amorphous In-Ga-Zn oxide (In:Ga:Zn = 2:3:1), In atom (neighbours O at 2.07, 2.08, 2.09, 2.24, 2.25 and 2.41 Å; nearest metal Ga at 3.09 Å; 7.07 Å from the defect) at an O vacancy holding one H (charge 0; as H on metal; the missing O was bonded to 1 In and 2 Ga; nearest metals Ga at 1.7 Å, In at 2.2 Å, Ga at 2.4 Å, Ga at 3.4 Å and Ga at 3.8 Å) / HSE06 on r2SCAN geometries (remark: a learned potential made the glass; this form is never the stable one in HSE06) / l = 0 component of the spin population in the atom's PAW augmentation sphere: 0.002 electrons / p-electron spin moment of the atom within its PAW sphere: 0.003 electrons / local d spin magnetization in the PAW sphere: 0.002 electrons
amorphous Ga-Zn mixed oxide with a molar Ga-to-Zn ratio of 2:1, Zn atom (neighbours O at 1.92, 1.96, 2.05 and 2.08 Å; nearest metal Ga at 2.82 Å; 5.16 Å from the defect) at an O vacancy (charge +1; the missing O was bonded to 2 Ga and 1 Zn; nearest metals Ga at 1.9 Å, Zn at 2.2 Å, Ga at 2.7 Å, Ga at 3.1 Å and Ga at 3.3 Å) / r²SCAN (remark: a learned potential made the glass; this form is never the stable one in HSE06) / l = 0 component of the spin population in the atom's PAW augmentation sphere: 0.004 electrons / p-electron spin moment of the atom within its PAW sphere: 0.003 electrons / local d spin magnetization in the PAW sphere: 0.002 electrons
amorphous In-Ga mixed oxide with a molar In-to-Ga ratio of 1:2, In atom (neighbours O at 2.08, 2.16, 2.20 and 2.44 Å; nearest metal Ga at 3.06 Å; 2.11 Å from the defect) with the most spin in its sphere at an O vacancy holding one H (charge 0; as H on metal; the missing O was bonded to 1 In and 2 Ga; nearest metals Ga at 1.7 Å, In at 2.1 Å, Ga at 2.4 Å, In at 3.0 Å and Ga at 3.6 Å) / LAK on r2SCAN geometries (remark: a learned potential made the glass; it may ionize in a larger cell; this form is never the stable one in HSE06) / l = 0 component of the spin population in the atom's PAW augmentation sphere: 0.199 electrons / p-electron spin moment of the atom within its PAW sphere: 0.083 electrons / local d spin magnetization in the PAW sphere: -0.006 electrons
amorphous In-Ga-Zn oxide (In:Ga:Zn = 2:1:3), In atom (neighbours O at 2.11, 2.13, 2.18, 2.22, 2.27 and 2.36 Å; nearest metal In at 3.07 Å; 4.39 Å from the defect) at an O vacancy with one H 2.1 Å away (charge 0; as H on metal; the missing O was bonded to 2 In, 1 Ga and 1 Zn; the metals nearest to the vacant site are In at 1.7 Å, In at 1.8 Å, Ga at 2.5 Å, Zn at 2.6 Å and Zn at 3.2 Å) / r²SCAN (remark: a learned potential made the glass; this form is never the stable one in HSE06) / l = 0 component of the spin population in the atom's PAW augmentation sphere: -0.001 electrons / p-electron spin moment of the atom within its PAW sphere: -0.001 electrons / local d spin magnetization in the PAW sphere: 0.000 electrons
amorphous In-Ga mixed oxide with a molar In-to-Ga ratio of 2:1, Ga atom (neighbours O at 1.85, 1.86 and 1.88 Å; H at 1.59 Å; nearest metal Ga at 3.04 Å; 1.59 Å from the defect) at an O vacancy with one H 2.7 Å away (charge 0; as H on metal; the missing O was bonded to 2 In and 2 Ga; the metals nearest to the vacant site are In at 1.9 Å, Ga at 2.1 Å, In at 2.2 Å, Ga at 2.5 Å and Ga at 3.6 Å) / r²SCAN (remark: a learned potential made the glass; this form is never the stable one in HSE06) / l = 0 component of the spin population in the atom's PAW augmentation sphere: 0.003 electrons / p-electron spin moment of the atom within its PAW sphere: 0.013 electrons / local d spin magnetization in the PAW sphere: 0.004 electrons
amorphous In-Zn mixed oxide with a molar In-to-Zn ratio of 2:1, In atom (neighbours O at 2.09, 2.12, 2.19, 2.21, 2.26 and 2.52 Å; nearest metal Zn at 3.13 Å; 6.17 Å from the defect) at an O vacancy holding one H (charge 0; as H on metal; the missing O was bonded to 2 In and 2 Zn; nearest metals Zn at 1.8 Å, Zn at 2.1 Å, In at 2.5 Å, In at 2.8 Å and In at 3.1 Å) / HSE06 on r2SCAN geometries (remark: a learned potential made the glass; it may ionize in a larger cell; this form is never the stable one in HSE06) / l = 0 component of the spin population in the atom's PAW augmentation sphere: 0.002 electrons / p-electron spin moment of the atom within its PAW sphere: 0.001 electrons / local d spin magnetization in the PAW sphere: 0.000 electrons
amorphous In-Ga mixed oxide with a molar In-to-Ga ratio of 1:5, O atom (neighbours Ga at 1.78 Å (which has 3 O), In at 2.05 Å (5 O), In at 2.14 Å (6 O); 3.09 Å from the defect) at an O vacancy (charge +1; the missing O was bonded to 3 Ga; nearest metals Ga at 1.9 Å, Ga at 2.0 Å, Ga at 2.4 Å, Ga at 2.9 Å and In at 3.7 Å) / r²SCAN (remark: a learned potential made the glass; this form is never the stable one in HSE06) / l = 0 component of the spin population in the atom's PAW augmentation sphere: 0.003 electrons / p-electron spin moment of the atom within its PAW sphere: 0.043 electrons
amorphous In-Ga mixed oxide with a molar In-to-Ga ratio of 1:1, In atom (neighbours O at 2.07, 2.15, 2.18, 2.20, 2.27 and 2.28 Å; nearest metal Ga at 3.20 Å; 6.24 Å from the defect) at an O vacancy holding one H (charge 0; as H on metal; the missing O was bonded to 3 In and 1 Ga; nearest metals Ga at 2.1 Å, In at 2.5 Å, In at 2.7 Å, In at 3.2 Å and In at 3.2 Å) / r²SCAN (remark: a learned potential made the glass; this form is never the stable one in HSE06) / l = 0 component of the spin population in the atom's PAW augmentation sphere: 0.003 electrons / p-electron spin moment of the atom within its PAW sphere: 0.001 electrons / local d spin magnetization in the PAW sphere: 0.000 electrons